First-principles data

When the gas-phase reaction Al(NMe2)(OH)2 → Al(OH)2 + NMe2 is calculated with a collision-limit estimate on ωB97M(2)//PBE0-D3(BJ) (remark: not checked against measurements), the log10 of the upper limit to the high-pressure-limit rate constant (s⁻¹) at 200 °C is -23.6, the log10 of the upper limit to the high-pressure-limit rate constant (s⁻¹) at 300 °C is -16.1 and the log10 of the upper limit to the high-pressure-limit rate constant (s⁻¹) at 400 °C is -10.9.
When the gas-phase reaction InBr3(NH3) → InBr3 + NH3 is calculated with a collision-limit estimate on CCSD(T)//PBE0-D3(BJ) (remark: not checked against measurements), the log10 of the upper limit to the high-pressure-limit rate constant (s⁻¹) at 200 °C is 4.7, the log10 of the upper limit to the high-pressure-limit rate constant (s⁻¹) at 300 °C is 6.9 and the log10 of the upper limit to the high-pressure-limit rate constant (s⁻¹) at 400 °C is 8.4.
When the gas-phase reaction Li(OAc) → Li + OAc is calculated with a collision-limit estimate on ωB97M-V//PBE0-D3(BJ) (remark: not checked against measurements), the log10 of the upper limit to the high-pressure-limit rate constant (s⁻¹) at 200 °C is -40.1, the log10 of the upper limit to the high-pressure-limit rate constant (s⁻¹) at 300 °C is -30.2 and the log10 of the upper limit to the high-pressure-limit rate constant (s⁻¹) at 400 °C is -23.2.
We ran a collision-limit estimate on r²SCAN-D4//PBE0-D3(BJ) on the gas-phase reaction SiH3Br → SiH3 + Br (remark: not checked against measurements) and found that its log10 of the upper limit to the high-pressure-limit rate constant (s⁻¹) at 200 °C is -24.6, its log10 of the upper limit to the high-pressure-limit rate constant (s⁻¹) at 300 °C is -17.4 and its log10 of the upper limit to the high-pressure-limit rate constant (s⁻¹) at 400 °C is -12.4.